Calculated properties

* InAs, Zr at the In position, q = +1: DFT-PBEsol (remark: the host's gap nearly or wholly closes in this functional) radial force constant kr between Zr and each of its 4 nearest As neighbours 6.9 eV/Å²